formula, case, theory, remark, result
a-InGaZnO4, "O atom (bonded to 2 In, 1 Ga and 1 Zn; 3.06 Å from the defect) at interstitial H (charge -1; as a hydroxyl; nearest metals Ga at 2.4 Å, Ga at 2.6 Å, Zn at 2.9 Å, In at 2.9 Å and Zn at 3.0 Å)", LAK on r2SCAN geometries, "such values missed their lab check; a learned potential made the glass; it may ionize in a larger cell; metals trap two of the electrons, and in HSE06 such forms are almost never as stable as charge +1; includes a lasting rearrangement of the glass", ¹⁷O quadrupolar coupling constant C_Q 4.83 MHz
the reaction Al(CH3CH(CH2)CH3)3Cl* → Al(CH3CH(CH2)CH3)2Cl* + CH3CH(CH2)CH3* on Al/Sc-terminated Al3Sc(111), -, r2SCAN+rVV10//rev-vdW-DF2, this method puts whole depositions too far uphill, reaction energy for separately adsorbed reactants and products -0.85 eV
the bcc Mo(110) / 1 atomic plane of rock-salt TiN(001) / bcc Mo(110) junction, "listed from the bottom up, matched at 7:5:7 surface cells, strained by up to 2.6%, each crystal's close-packed rows turned from the last one's by 9° then 9°", RPBE, the same calculation in r2SCAN missed its lab check; an idealized interface; a layer is distorted or partly rebuilt, adhesion energy between the TiN and the upper Mo 2.36 J/m^2
polar orthorhombic (Pca21) Hf0.5Zr0.5O2 with Ti on 18.8% of the cation sites, "stress-free, one quasi-random Hf13Zr13Ti6O64 cell, single domain, axis 1 the long one and 3 along the polarization as counted from fluorite", r2SCAN+rVV10, not checked against measurements, elastic stiffness constant C44 81 GPa; elastic stiffness constant C55 63 GPa; elastic stiffness constant C66 116 GPa
"fluorinated monoclinic HfO2(-111), with 18.3 F per nm²", "ligand transfer F* + BCl3 → Cl* + BFCl2, which hands Cl to a top Hf atom (originally bonded to 5 F and 3 O; already with 1 Cl in place of as many F), 1.31 nm² cell", HSE06-D3(BJ)//r2SCAN+rVV10, "r2SCAN+rVV10 missed its lab check on barriers; a lower path may exist; a surface atom is also pulled from its site; the starting surface has a lower form; the surface is metastable, as it has a lower form", "activation energy E_a, referenced to the adsorbed state 0.90 eV; apparent activation barrier relative to the separated reactants 0.40 eV; reverse barrier from the adsorbed products 0.97 eV; effective activation energy E_a,eff (largest uphill climb from any state to a later one, desorption included) 0.90 eV"
the aqueous equilibrium [WO2(OH)2(H2O)2] + C3H6O3 ⇌ [WO(C3H4O3)(OH)2(H2O)] + 2 H2O, "ligand, in any protonation state: L-lactate", ωB97M-V/SMD//B3LYP-D4 with 12 explicit outer waters plus a DLPNO-CCSD(T) correction found without them, "not checked against measurements, and ωB97M-V/SMD's mean absolute error on binding constants is 1.8 log units", log_10 K (25 °C) 0.5
substitutional iridium on an palladium site in a-Pd80Si20, averaged over the different sites, PBEsol on r2SCAN geometries, not checked against measurements; a learned potential made the glass; other atoms move most in some hops; some hops don't start from their lowest state; sites were chosen for an easy hop of the host's atom, E_m (hop into adjacent Pd vacancy) 0.27 eV
"hydroxylated wurtzite ZnO(0001), with 5.6 bridging OH per nm²", "etch step *Zn + *OH + HF(g) → *Zn-F + H2O(g) (HF turning OH into H2O), 1.08 nm² slab cell", rev-vdW-DF2//r2SCAN+rVV10, not checked against measurements; the polar slab has an unscreened field, "energy of the separated products relative to the separated reactants -0.37 eV; lowest reaction energy found among the sites, separated reactants to separated products -0.47 eV"